We ran rev-vdW-DF2 on cyclo[CH(SiCl3)CHCHCHCH] adsorbed on Si-terminated C49-TiSi2(021) (axes a < c < b) and found that its nearest surface Si distance from adsorbate C is 2.00 Å, its d_max(Cl-Si) within the adsorbate is 2.06 Å, its Si–C bond length in the adsorbate is 1.88 Å and its max. C-C bond length (adsorbate) is 1.55 Å.

We ran RPBE//r²SCAN+rVV10 on the reaction SiH2Cl2(g) → SiH2Cl* + Cl* (dissociative adsorption) at two bonded surface atoms (bare Ge and bare Ge) on otherwise H-passivated Ge(110) surface (in-plane supercell area 1.36 nm²) (remark: not checked against measurements) and found that its E_ads before reaction (negative = bound) is 0.23 eV and its overall reaction energy, from the separated reactants to the product is -0.51 eV.

We ran HSE06-D3(BJ) on r²SCAN+rVV10 geometries on single-layer GaSe topped by a parallel ZrSe2 monolayer that slides to take the stacking sequence from AbbA BcA to AbbA CaB (registry given bottom first, anions in caps, strained to a shared lattice constant a) (remark: not checked against measurements) and found that its Δ(V_vac,top − V_vac,bottom) is 79.6 mV and its half the magnitude of the change in 2D out-of-plane polarization on switching is 0.352 pC/m.

We ran B3LYP-D4/C-PCM on the aqueous cleavage of the Si-H bond of SiH(SiH3)2-H (a cluster model of silicon) by OH⁻ (6 further explicit waters, etchant at 1 mol/L, associative path) (remark: this method missed its lab check) and found that its Gibbs free energy increase at 25 °C between the two points that define the ωB97M-V barrier is 81.5 kJ/mol.

We ran PBE0-D3(BJ)//ωB97X-D3(BJ) on the gas-phase ligand exchange Si(CH3)3(N(CH3)2) + BH3 → SiH(CH3)2(N(CH3)2) + BH2CH3 (remark: not checked against measurements) and found that its enthalpy of the singlet transition state relative to the separated reactants at 298 K is 19.1 kJ/mol.

When the aqueous cleavage of the Si-O bond of SiF3-OSi(CH3)3 (a cluster model of a silylated oxide or low-k film) by H3PO4 (3 extra explicit H2O, [etchant] = 1 M, associative pathway) is calculated with B3LYP-D4/C-PCM (remark: this method missed its lab check), the Gibbs free energy increase at 25 °C between the two points that define the ωB97M-V barrier is 54.7 kJ/mol.

We ran r²SCAN+rVV10 on Hf0.5Zr0.5O2:La (12.5 cat%) in the monoclinic P21/c phase with compensating V_O on 3.12% of sites (coherent with the (111) plane of the polar phase at +2% biaxial strain, in its own most stable orientation, one SQS supercell (Hf14Zr14La4O62)) and found that its average volume per cation is 35.11 Å³ and its mean biaxial stress (tension positive) is -1.8 GPa.

We ran rev-vdW-DF2 on r²SCAN+rVV10 geometries on one Mn atom on free-standing monolayer graphene with a single C vacancy at 6% biaxial stretching (remark: the same calculation in r2SCAN+rVV10 missed its lab check) and found that its depth of the deepest binding site below the free-atom energy (positive if bound) is 7.40 eV, its saddle-point energy for permeation relative to the free atom is -6.54 eV, its most favourable site energy, adatom on the perfect sheet taken as zero is -6.81 eV and its energy relative to an adatom on the pristine sheet at the transition state for passing through is -5.95 eV.

When the etch step Cl2(g) → Cl (held as an anion, near the surface but with no covalent bond to it) + Cl (on a further Si and a further Si), with the surface's Si-Si parted (the first reaction of Cl2 near the Si-Si back bond of (*Si)2SiCl2; once the site has reacted with 1 HCl) on Si(100)-(2×1), with one H on each dimer atom (1.18 nm² cell) is calculated with transition-state theory on r²SCAN+rVV10 (remark: this method missed its lab check on barriers; a lower path may exist; another bond may react more easily), the log10 of the rate per empty site in s⁻¹ for gas-phase reactant at 1 Torr crossing the barrier at 25 °C is -0.6, the log10 of the rate per empty site in s⁻¹ for gas-phase reactant at 1 Torr crossing the barrier at 250 °C is 0.6, the log10 of the rate per empty site in s⁻¹ for gas-phase reactant at 1 Torr crossing the barrier at 600 °C is 1.4, the log10 k (k in s⁻¹) at 25 °C, starting from the adsorbed state is 5.0, the log10 k (k in s⁻¹) at 250 °C, starting from the adsorbed state is 7.8 and the log10 k (k in s⁻¹) at 600 °C, starting from the adsorbed state is 9.3.

When N substituting for O, with F added, near the a-Al2O3/a-InGaZnO4 interface (2.5 Å into the a-InGaZnO4 from interface 1) is calculated with DFT-HSE06 (remark: one site in one model; a nearby site is lower; a lower state of another sort isn't counted; includes a wider rearrangement of the stack; not checked against measurements), the binding energy E_b referenced to an isolated F atom, positive for a bound state, with the defect charge unchanged at +2 is 3.03 eV.

We ran HSE06-D3(BJ)//r²SCAN+rVV10 on the reaction Cl* + H* → HCl(g) (recombinative desorption) at facing atoms of two dimer rows (Ge-Cl and Ge-H) on Si(001)-(2×1), bare except at the reaction site (in-plane supercell area 2.36 nm²) (remark: not checked against measurements; a state with two lone dangling bonds may have a lower, spin-polarized form) and found that its ΔE_rxn (separated products) is 1.70 eV, its surface reaction energy excluding product desorption is 1.27 eV and its energy required to desorb the gaseous product is 0.43 eV.

We ran DFT-r2SCAN on a Zn atom (bonded to 4 O; 3.39 Å from the defect) at an O vacancy (charge 0; the missing O was bonded to 3 Ga; nearest metals Ga at 1.5 Å, Ga at 1.7 Å, Ga at 2.6 Å, Ga at 3.4 Å and Zn at 3.4 Å) in amorphous In-Ga-Zn oxide (In:Ga:Zn = 1:2:1) (remark: such values missed their lab check; a learned potential made the glass; the sign means little, as η is near 1) and found that its zinc-67 quadrupolar coupling C_Q is 24.0 MHz and its EFG asymmetry parameter η is 0.96.

When CH2CO on Ni-terminated δ-Ni2Si(100), indexed with b < a < c is calculated with rev-vdW-DF2, the ΔE_ZPE upon adsorption is 0.06 eV, the net Bader charge of the adsorbate is -0.27 e, the work function change upon adsorption at one adsorbate per 1.05 nm² is -0.27 eV and the highest harmonic vibrational frequency of the adsorbate is 3098 cm⁻¹.

We ran r²SCAN+rVV10 on a metal-ferroelectric-metal stack of (001)-oriented P4mm PbTiO3 and Pt(001) electrodes at zero bias (9 cation planes thick, ending in PbO, fcc Pt strained to fit the film, abrupt single-domain model, planes counted from the interface that the polarization points away from) (remark: not checked against measurements) and found that its out-of-plane polar offset Δz(cation–anion) at cation plane 1 is 0.45 Å, its out-of-plane polar offset Δz(cation–anion) at cation plane 2 is 0.29 Å, its out-of-plane polar offset Δz(cation–anion) at cation plane 3 is 0.42 Å, its out-of-plane polar offset Δz(cation–anion) at cation plane 4 is 0.32 Å, its out-of-plane polar offset Δz(cation–anion) at cation plane 5 is 0.42 Å and its out-of-plane polar offset Δz(cation–anion) at cation plane 6 is 0.31 Å.

We ran DFT-r2SCAN on an In atom (neighbours O at 2.09, 2.14 and 2.15 Å; nearest metal Ga at 2.95 Å; 1.79 Å from the defect) with the most spin in its sphere at an O vacancy holding one H (charge 0; as H on metal; the missing O was bonded to 2 In and 1 Ga; nearest metals Ga at 1.6 Å, In at 1.8 Å, In at 3.2 Å, Ga at 3.2 Å and Zn at 3.5 Å) in amorphous oxide with a metal composition of In:Ga:Zn = 2:1:2 (remark: a learned potential made the glass; this form is never the stable one in HSE06) and found that its s-like net spin within the atom's PAW radius is 0.169 electrons, its p contribution to the atom's net spin in its projector augmented-wave (PAW) sphere is 0.097 electrons and its spin-up minus spin-down d occupation in the atom's PAW sphere is 0.000 electrons.

We ran r²SCAN+rVV10 on a Pca21 Hf0.5Zr0.5O2(001) capacitor with LaO-terminated LaNiO3(001) electrodes under short-circuit boundary conditions (8 cation planes thick, ordered alloy, cubic perovskite LaNiO3 strained to fit the film, abrupt single-domain model, polarization counted from cubic fluorite, at the interface that the polarization points away from) (remark: not checked against measurements; the electrode is strained by up to 6.2%; an electrode reconstructed) and found that its interlayer spacing between the last cation layer of the film and the first electrode layer is 2.73 Å, its buckling of the first electrode layer is 0.98 Å, its Bader charge per unit area of the electrode half nearer the interface is 2.31 e/nm², its average Bader charge of the film's outermost O atoms is -1.32 e and its greatest out-of-plane protrusion of the film's O atoms past its interfacial cation layer is 1.20 Å.

We ran DFT-r2SCAN on a freestanding 1.81-nm-thick (110)-oriented thin film of MoSi2 (I4/mmm) (8 monolayers) (remark: not checked against measurements) and found that its energy per atom relative to the bulk crystal at 0 K is 0.212 eV/atom and its excess energy per unit nominal surface area at 0 K is 2.30 J/m2.

When the sublimation 1/2 Al2(C4H7O2)2(Et)4(s) → AlC8H17O2(g) (C4H7O2 has SMILES CC(=O)C(C)[O-]) (disordered molecular crystal modeled as ordered, space group P-1, 2 formula units in the primitive cell) is calculated with r²SCAN+rVV10//rev-vdW-DF2 (remark: the same calculation in rev-vdW-DF2 missed its lab check on differences between like compounds), the static sublimation energy without vibrational contributions is 152.0 kJ/mol and the enthalpy of sublimation at 298 K, estimated as the static sublimation energy minus 2RT is 147.0 kJ/mol.

We ran RPBE on a single Mo adatom on Co(0001) with Ge in a quarter of its top layer (remark: functionals disagree on its spin; the added element's arrangement is assumed) and found that its adatom–Co bond length (shortest) at the most stable site is 2.22 Å, its height above the topmost atom of the clean surface at the most stable adsorption site is 1.40 Å, its Bader charge at the lowest-energy site is 0.40 e and its abs(m_s) of the adatom from Hirshfeld partitioning, lowest-energy adsorption site is 0.80 Bohr magnetons.

We ran r²SCAN+rVV10 on wurtzite AlN with In on 8.33% of the cation sites, with the dopants confined to every second basal plane (stress-free, Al44In4N48 cell, single domain) and found that its e33 (clamped-ion) is -0.48 C m⁻², its ionic contribution to the piezoelectric coefficient e33 is 1.90 C m⁻² and its C33 (clamped-ion) is 463 GPa.

When CH2C(C)CH* dissociation into CH2CC* and CH* on Ru(0001) is calculated with harmonic transition-state theory on rev-vdW-DF2 (remark: this method missed its lab check on barriers), the log10(k_f/s⁻¹) at 200 °C is 5.6, the log10(k_f/s⁻¹) at 300 °C is 7.0, the log10(k_f/s⁻¹) at 400 °C is 8.0 and the log10 of the backward rate constant in site⁻¹ s⁻¹ at 300 °C and unit coverages is 1.3.

We ran B2GP-PLYP-D3(BJ)//ωB97X-D3(BJ) on the gas-phase dipolar dissociation e⁻ + Cr(PF3) → Cr⁺ + PF3⁻ + e⁻ (remark: not checked against measurements) and found that its reaction threshold energy from thermochemistry at 0 K is 7.18 eV.

We ran PBE0-D3(BJ) on the gas-phase reaction B(NHMe)3 → BH(NHMe)2 + HN=CH2 (remark: not checked against measurements) and found that its ΔH‡_298K for a single step is 316.8 kJ/mol and its one-step activation entropy at 298 K and 1 bar is -15 J/(mol K).

When H⁺ release from aqueous [Si(OH)3(H2O)2]⁺ with elimination of H2O to form dissolved [Si(OH)4] is calculated with ωB97M-V/SMD//B3LYP-D4 with 12 explicit outer waters (remark: this method missed its lab check; the method's mean absolute error on like measurements is 1.6 log units), the −log₁₀ K_a (T = 25 °C) is -6.4 and the standard Gibbs free energy of reaction at 25 °C is -36.4 kJ/mol.